compound  symmetry  case  functional  atomic volume [Å³ per atom]
Ti2NbSe6  R-3, rhombohedral  -  rVV10  23
W6SiAs  Pm-3, cubic  -  r2SCAN-L  15
MoRh  P4/mmm, tetragonal  -  r²SCAN  15
Sc2HfPt3  Immm, orthorhombic  -  GGA-PBEsol  18
Cd2STe  P-4m2  -  r²SCAN  30
Pb3Ge5  Amm2, orthorhombic  +1.5% (010) biaxial strain  HSEsol+SOC  29
Si6C3SnGe2  Fmm2, orthorhombic  -  r²SCAN  17
Sr3NiO4  R-3c, rhombohedral  -  rigid-ion Morse (force field)  16
HfTi2S6  R-3, rhombohedral  -  optB88-vdW  21
Pt3Rh  Pm-3m  -  HSE  15
VNi2Al2Ga  I4/mmm  -  GGA-PBEsol  12
Cd2Hg3Zn3Te8  P3m1, trigonal  -  r2SCAN+rVV10  32
Al5P3NSb  R3m, rhombohedral  -  SOGGA  20
Ti2CuHg  P4/mmm, tetragonal  -  MACE-MPA-0 (machine-learned potential)  16
As4SiS8  F-43m, cubic  -  r2SCAN+D4  22
TaV2MoO6  R3, rhombohedral  under 7.5 GPa  SevenNet-l3i5 (machine-learned potential)  11